DFT results

Pb2InTaO6 (Fm-3m)
functional: DD-RSH-CAM with spin-orbit coupling
calculated E<sub>gap</sub>: 3.83 eV

CaBi2IBr3 (P21/m)
functional: HSE06
calculated E<sub>gap</sub>: 1.70 eV

BaCrSiO4 (Pmn21)
functional: r²SCAN+U
calculated E<sub>gap</sub>: 2.06 eV

BiVO<sub>4</sub> (bismuth vanadium oxide) (P321, #150)
functional: PBE
calculated E<sub>gap</sub>: 2.70 eV